DFT results

Crystal, Space group, Case, Method, Theoretical bandgap [eV]
Pd4AuIn, C2/m, "(010) surface, 5.9 Å film", hybrid DFT (HSE06), 0.00